First-principles data

PBEsol predicts that orthorhombic GeHf₄₈Mg₁₅N₁₆ [No. 42] has a bulk modulus K of 123 GPa.